DFT results

Calculations on tetragonal Re3Si5Y2 (P4/mnc, no. 128) with r²SCAN yield a formation energy of -0.63 eV/atom.
With HSE, we obtain for Zn4Fe4Rh3VO16 (C2/m) a formation energy of -1.60 eV/atom.